| compound | symmetry | system | theory | net spin moment of the cell [μB] | largest spin moment on one atom [μB] |
|---|---|---|---|---|---|
| Ga₃YN₄ | #156 | germanium replacing nitrogen (site 1 of 4), 6.25% Ge doping | HSE06 | 1 | 0.383 |